NC–Si–Si(NH)–CH3 surface dimer under −2% strain
functional: VASP (PBE, half hole)
Si 2p chemical shift for the right-hand atom: 0.57 eV

+1%-strained H3CO–Si–Si–CH3 dimer configuration
functional: r2SCAN ΔSCF with a full core hole
Si 2p chemical shift for the right-hand atom: 0.23 eV

NC-Si-NH-Si-H dimer configuration
functional: VASP (PBE, half hole)
Si 2p chemical shift for the right-hand atom: 0.62 eV

H2N-Si-NH-Si-Cl dimer configuration
functional: Quantum ESPRESSO (PBE, equivalent core)
Si 2p chemical shift for the right-hand atom: 1.28 eV

H3CO–Si(O)–CH2–Si–H dimers
functional: Quantum ESPRESSO (PBE, equivalent core)
Si 2p chemical shift for the right-hand atom: 0.54 eV

Br–Si–O–Si–H dimers
functional: r2SCAN ΔSCF with a full core hole
Si 2p chemical shift for the right-hand atom: 0.95 eV

H3CO–Si(O)(O)–Si–Cl dimers at −0.5% strain
functional: VASP (PBE, half hole)
Si 2p chemical shift for the right-hand atom: 1.00 eV

Si–S–Si dimer capped by H2N– on the left and –OH on the right under +0.5% applied strain
functional: VASP (PBE, half hole)
Si 2p chemical shift for the right-hand atom: 1.04 eV

F–Si(O)–CH2–Si–F dimers
functional: VASP (PBE, initial state)
Si 2p chemical shift for the right-hand atom: 0.59 eV

S-bridged Si dimer terminated by H (left) and Cl (right)
functional: VASP (PBE, half hole)
Si 2p chemical shift for the right-hand atom: 1.39 eV

Si(O)–CH2–Si dimer with F (left) and OH (right) terminations
functional: VASP (PBE, initial state)
Si 2p chemical shift for the right-hand atom: 0.16 eV

surface with F–Si(O)(O)–O–Si–OH dimers
functional: Quantum ESPRESSO (PBE, equivalent core)
Si 2p chemical shift for the right-hand atom: 1.96 eV

surface with H–Si(O)–S–Si–OH dimers at an applied strain of +1.5%
functional: Quantum ESPRESSO (PBE, equivalent core)
Si 2p chemical shift for the right-hand atom: 1.12 eV

surface of Br–Si–NH–Si–H dimers strained by +2%
functional: VASP (PBE, initial state)
Si 2p chemical shift for the right-hand atom: 0.01 eV

H–Si(O)–S–Si–Cl dimers at +2% strain
functional: r2SCAN ΔSCF with a full core hole
Si 2p chemical shift for the right-hand atom: 1.49 eV

NC–Si(O)–NH–Si–CCH dimer under +1% strain
functional: VASP (PBE, initial state)
Si 2p chemical shift for the right-hand atom: 0.30 eV

surface with NC–Si(O)(O)–S–Si–H dimers at a strain of +0.5%
functional: VASP (PBE, initial state)
Si 2p chemical shift for the right-hand atom: 0.13 eV

Br–Si–Si–Br dimers at +1.5% strain
functional: Quantum ESPRESSO (PBE, equivalent core)
Si 2p chemical shift for the right-hand atom: 0.54 eV

H2P–Si–Si–F dimers at +0.5% strain
functional: VASP (PBE, half hole)
Si 2p chemical shift for the right-hand atom: 1.11 eV

H2N–Si(O)–Si–H dimers
functional: VASP (PBE, initial state)
Si 2p chemical shift for the right-hand atom: -0.10 eV

F–Si(CH2)–NH–Si–Br dimer under +1.5% strain
functional: VASP (PBE, initial state)
Si 2p chemical shift for the right-hand atom: 0.87 eV

H3C–Si–CH2–Si–H dimer under −1% strain
functional: VASP (PBE, half hole)
Si 2p chemical shift for the right-hand atom: 0.48 eV

−1.5% strained Si surface made up of F-Si-Si-Br dimers
functional: r2SCAN ΔSCF with a full core hole
Si 2p chemical shift for the right-hand atom: 0.68 eV

H3CO–Si–Si–Br dimers at +1% strain
functional: VASP (PBE, initial state)
Si 2p chemical shift for the right-hand atom: 0.57 eV